Computed values

crystal	space group	system	theory	calculated band gap [eV]	expt.
ordered In0.6Al0.4N	Cm	-	DFT-r2SCAN	1.12	In0.6Al0.4N (alloy, P63mc): optical gap 2.3 eV (film, 298 K, apparent gap, high residual carrier concentration, optical transmittance)
CoB	-	(010) film, about 11 Å thick, with C for the outermost B	DFT-PBEsol	0.00	-